Calculated properties

Task: estimate the PBEsol result for Si: the Si(001) surface with 1 C, 1 Ge and 1 H added, structure 421e8b.
Answer: energy relative to the starting structure -4.01 eV